Simulation summary

Q: What does DFT-PBEsol give for InGe2NbO8 (I-4m2, No. 119)?
A: The computed band gap is 3.2 eV.

Task: estimate the RPBE result for the (11-20) surface plane of GaAlO3 (R3c, No. 161) (4.9 Å slab).
Answer: ionization energy 6.6 eV

Q: What does DFT-PBEsol give for a neutral N vacancy in chalcopyrite MgSiN2 (I-42d) (32-atom cell)?
A: The net spin moment of the cell is 0.969 μB and the largest spin moment on one atom is 0.057 μB.

Q: What does DFT-PBEsol give for SnGe4Se2Te3 (Cm)?
A: The shortest distance between two atoms is 2.618 Å.

Q: What does DFT-r2SCAN give for the (010) surface plane of ordered PtSSe0.5Te0.5 (Cm, No. 8) (7.5 Å slab)?
A: The density of states within about 0.2 eV of the Fermi level is 0.507 states/eV per atom.

Q: What does optB88-vdW give for ordered Hg0.8Zn0.2S (R3m, No. 160) (remark: doubtful: it includes the strain energy of another functional's geometry)?
A: The formation energy is -0.5 eV per atom.

Task: estimate the DFT-PBE result for ordered CdS0.25Se0.25Te0.5 (Pmm2, No. 25).
Answer: bulk modulus 41 GPa

Q: What does DFT-PBE give for the (110) surface plane of Cu (copper) (3.8 Å slab) (remark: doubtful: it includes the strain energy of another functional's geometry)?
A: The surface energy is 1.5 J/m².
As measured, Cu (Fm-3m) has a mean surface energy of 1.67 J/m² (solid-vapour, used for boundary data at 1065 C).

Q: What does DFT-PBE give for the (110) surface plane of rock-salt hafnium carbide (Fm-3m, No. 225) (8.1 Å slab)?
A: The density of states within about 0.2 eV of the Fermi level is 0.416 states/eV per atom.

Q: What does PBE+U give for Li4ZrTiO6 (C2)?
A: The electron effective mass is 0.98 electron masses.

Q: What does rev-vdW-DF2 give for a neutral missing W atom in ordered W0.5Mo0.5Se2 (Pmmn, No. 59) (cell size N_atoms = 24) (remark: doubtful)?
A: The net spin moment of the cell is 0.278 μB and the largest spin moment on one atom is 0.057 μB.

Q: What does HSE06@PBE give for the (010) surface of beta-Ga2Se3 (Cc) (6.0 Å film)?
A: The electron affinity is 3.9 eV.

Task: estimate the DFT-PBEsol result for FeCo8Se6S2 (I4/mmm, No. 139).
Answer: volume 15 Å³ per atom

Q: What does rVV10 give for Bi incorporated on the W sublattice in ordered W0.5Mo0.5Te2 (P21/m, No. 11) (1 out of 4)?
A: The lattice constant a is 6.468 Å, the lattice constant b is 3.644 Å, the lattice constant c is 14.28 Å, the mean distance from the doped site to its 8 nearest neighbours is 3.108 Å and the change in volume per atom is 3.582 %.

Q: What does optB88-vdW give for the (11-20) surface plane of HfZrCN (P3m1, No. 156) (9.6 Å slab)?
A: The computed band gap is 0.0 eV.

Q: What does DFT-PBEsol give for a neutral missing Ti atom in ordered Zr0.75Ti0.25C (Pm-3m, No. 221) (cell size N_atoms = 32)?
A: The density of states within about 0.4 eV of the Fermi level is 0.292 states/eV per atom.

Q: What does DFT-HSE06 give for Ba2Mn3As2O2 (I-4m2, No. 119)?
A: The largest spin moment on one atom is 3.976 μB.

Q: What does DFT (LDA) give for the (010) surface plane of Pb2O3 (lead sesquioxide) (P21/c, No. 14) (11.5 Å slab)?
A: The ionization energy is 5.3 eV.

Task: estimate the DFT (LDA) result for a 2D form of ordered CuS0.5Te0.5 (P4mm, No. 99) (4L).
Answer: density of states within about 0.2 eV of the Fermi level 0.609 states/eV per atom

Q: What does r²SCAN+D4 give for a sheet of AlCl3 (C2/m) (1 layer)?
A: The electron affinity is 2.0 eV.

Task: estimate the PET-OMat-S (machine-learned potential) result for the (010) surface plane of ordered NbAs0.5P0.5 (Imm2, No. 44) (6.9 Å slab).
Answer: surface energy 2.3 J/m²

Task: estimate the GFN1-xTB (tight binding) result for ordered In0.2Ga0.6Al0.2P0.4As0.6 (Cm, No. 8).
Answer: transverse speed of sound in a polycrystal 2.598 km/s and elastic Debye temperature 302.6 K

Q: What does DFT-PBEsol give for the (110) surface plane of Heusler FeCo2In (Fm-3m, No. 225) (8.3 Å slab)?
A: The magnetic moment is 1.3 μB per atom.

Task: estimate the DFT-PBE result for the (010) surface plane of TaNbO5 (P21/m, No. 11) (9.6 Å slab).
Answer: electron affinity 4.1 eV